Calculated properties

Within r2SCAN+U+rVV10, Mn2CuO6 [P-31m] is found to have an ab-plane hole mass of 2.8 m0 and a hole effective mass along c of 4.4 m0.